First-principles data

| Compound | Symmetry | Case | Theory | Result |
|---|---|---|---|---|
| Ta-W-Mo-Ru compound TaWMoRu | F-43m | Au_Ru, 1 in 8 | PBEsol | unit cell dimension a 6.286 Å; mean dopant–neighbour distance over the 8 closest atoms 2.779 Å; volume change per atom 0.809 % |
| CdMnO2 (cadmium manganese oxide) | C2/m | - | PBE | unit cell dimension a 5.661 Å; lattice parameter b 3.229 Å; c-axis lattice parameter 5.756 Å |